crystal; case; method; remark; result
elementary step IrO(CHD)* → IrO* + CHD* over Ir(211); chd: 1,3-cyclohexadiene; rev-vdW-DF2; "this method missed its lab check; DFT didn't follow the whole path"; reaction barrier measured from the adsorbed reactant 0.08 eV
amorphous phase of InGaZnO4 (3 K/ps quench); "O atom (bonded to 2 Ga and 1 Zn; 2.29 Å from the defect) at interstitial H (charge -1; as a hydroxyl; nearest metals Zn at 2.5 Å, Ga at 2.7 Å, Ga at 2.8 Å, Zn at 2.8 Å and In at 2.9 Å)"; LAK on r2SCAN geometries; "such values missed their lab check; a learned potential made the glass; metals trap two of the electrons, and in HSE06 such forms are almost never as stable as charge +1"; ¹⁷O quadrupolar coupling constant C_Q 4.50 MHz
diamond cubic silicon; tin–vacancy pair, charge -1, spin 1/2, about C2h symmetry, nucleus: Si with 4 Si at 2.35 to 2.36 Å, 3.9 Å from the atom with the most spin, mean of 4 alike; HSE06; sensitive to the k-mesh; "net spin within the atom's Voronoi cell 0.016 electrons; s-orbital spin population in the atom's PAW sphere 0.001 electrons; local p-channel spin population (PAW-sphere projection) 0.007 electrons; integrated d spin density inside the atomic PAW sphere 0.001 electrons"
methylated a-SiO2 (SiOCH model) with 2.8 Si-CH3 and 1.4 OH per nm²; "reaction O-H* + Ru(PhEt)(Et-chd) → O-Ru(PhEt)(Et-chd·H)* (Ru(PhEt)(Et-chd) = (1-ethyl-1,4-cyclohexadiene)(ethylbenzene)ruthenium) at a full inhibitor layer of butylphosphonic acid (bound by BuPO3H2 + OH* → PC4H10O3* + H2O; 0.7 per nm²), surface cell area 1.45 nm²"; rev-vdW-DF2//r2SCAN+rVV10; "not checked against measurements; one patch of a glass that a learned potential made; the slab may have a lower form"; "ΔE‡ relative to the separated reactants 1.00 eV; activation energy from the adsorbed state 1.85 eV; ΔETS, inhibited minus uninhibited surface, each at its best site 0.45 eV; reaction energy before product desorption, relative to the separated reactants 0.14 eV"
Ge(110), with one H on each top Ge atom; etch step (*Ge)(*GeH)2GeH + HF(g) + H2O(g) → (*Ge)(*GeH)GeHF + *GeH2 + H2O(g) (HF breaking the Ge-Ge chain bond, with H2O as the proton's relay), 1.36 nm² cell; r2SCAN+rVV10; its k-points omit Γ, so the gap may be too wide; "pre-reaction highest occupied energy level of the slab with respect to vacuum -4.97 eV; slab LUMO energy vs. vacuum before the reaction step -2.84 eV; vacuum-referenced energy of the slab's highest occupied state after reaction and desorption of any volatile product -5.13 eV"
2-atom Rh cluster on chlorinated monoclinic HfO2(-111), with 2.3 terminal Cl and 6.9 bridging Cl per nm²; lowest-energy structure found, surface reactions included; PBEsol; "the same calculation in r2SCAN+rVV10 missed its lab check; may include a change of the surface itself; an atom lies within the surface; it reacts with the surface, and a lower structure may well be missing"; energy released per atom when isolated adatoms aggregate into the cluster (positive if exothermic) 0.60 eV
Mo(110), with half a layer of O in threefold hollows (2×1); "band of the antisymmetric Mo-O stretch of O bonded to three Mo (the lower in wavenumber of 2 such; 8 modes per cell), 1.1 nm² cell"; PBEsol; not checked against measurements; infrared intensity I⊥ (per cell, field perpendicular to the surface plane) 3.9 km/mol
pristine Cu(111); "surface Cu atom (bonded to 9 Cu, and to Cl and Mo of the adsorbate; 0.1 Å above the adsorbate-free surface's top heavy atom; one of 2 alike) beside the adsorbed product of the step MoCl3* → MoCl2* + Cl* (earlier: MoCl5 dissociates at its bond to Cl, then the fragment gives Cl to the face), adsorbed at an areal density of 1.14/nm²"; r2SCAN on r2SCAN+rVV10 geometries; the product may have lower forms; "net Bader charge of the copper atom in the ground state 0.12 e; Bader charge on core-ionised Cu, counting the hole's positive charge 0.63 e; initial-state Cu 2p3/2 CLS range over like atoms (max − min) 0.09 eV"